{"formula": "Ge4SeS3", "sg": "Pm", "case": "Pm order with 33% unlike pairs", "xc": "rev-vdW-DF2", "energy relative to the Cm order [meV/atom]": -0.039}
{"formula": "WGeO₄", "sg": "#113", "xc": "PBEsol", "density of states within about 0.4 eV of the Fermi level [states/eV per atom]": 0.394}